According to hybrid DFT (HSE06), Mg replacing Hf paired with Lu replacing Hf in monoclinic HfO2 [P21/c] has a binding energy (positive if they attract) (Fermi level at mid-gap) of -0.32 eV and a binding energy (positive if they attract) (Fermi level at the conduction band's bottom) of -0.32 eV.